{"formula": "ScK2SbTe4", "sg": "P2/m, no. 10", "xc": "r²SCAN+rVV10 shifted to the HSE06 gap", "n(589 nm, E ⊥ ab)": 3.20, "na(589 nm)": 5.27, "real part of the refractive index for E ∥ b at 589 nm": 5.60}
{"formula": "RhBa6P2Br3", "sg": "C2/m, no. 12", "xc": "r²SCAN+rVV10 shifted to the HSE06 gap", "RI at 589 nm (close to the ab-plane normal)": 3.28, "refractive index for 589 nm light polarised at an angle of 4° to the a-axis": 3.56, "real part of the refractive index for E ∥ b at 589 nm": 3.62}
{"formula": "YBi2S4Cl", "sg": "C2/m", "xc": "r²SCAN+rVV10 shifted to the HSE06 gap", "refractive index for 589 nm light polarised at an angle of 7° to the a-axis": 2.99, "RI at 589 nm (close to the ab-plane normal)": 3.16, "real part of the refractive index for E ∥ b at 589 nm": 3.16}
{"formula": "TlAg2RhBr6", "sg": "R-3", "xc": "r²SCAN+rVV10 shifted to the HSE06 gap", "ordinary-ray index of refraction at a wavelength of 589 nm": 2.42, "refractive index along the c axis at 589 nm": 2.45}
{"formula": "Cs3Ge2Cl9", "sg": "P3m1, no. 156", "xc": "r²SCAN+rVV10 shifted to the HSE06 gap", "ordinary-ray index of refraction at a wavelength of 589 nm": 2.10, "refractive index along the c axis at 589 nm": 2.06}
{"formula": "Nb3O7F", "sg": "Cm, no. 8", "xc": "r²SCAN shifted to the HSE06 gap", "refractive index for 589 nm light polarised at an angle of 6° to the a-axis": 2.14, "real part of the refractive index for E ∥ b at 589 nm": 2.16, "RI at 589 nm (close to the ab-plane normal)": 2.42}
{"formula": "EuNaP2O7", "sg": "P2_1/c, no. 14", "xc": "r²SCAN shifted to the HSE06 gap", "real part of the refractive index for E ∥ b at 589 nm": 1.70, "refractive index at 589 nm at 49° to the c axis": 1.70, "refractive index for 589 nm light polarised at an angle of 27° to the a-axis": 1.83}
{"formula": "RbMgTiF6", "sg": "Imma", "xc": "r²SCAN+U shifted to the HSE06 gap", "na(589 nm)": 1.45, "real part of the refractive index for E ∥ b at 589 nm": 1.43, "refractive index along the c axis at 589 nm": 1.44}